DFT results

When ZrMoSe3Te (space group P3m1) (+1.5% shear deformation between [1-100] and [0001]) is calculated with rVV10, the density of states N(E) averaged over approximately EF ± 0.2 eV is 0.381 states/eV per atom, the E_strain is 0.126 meV atom⁻¹ and the τ_shear is 0.110 GPa.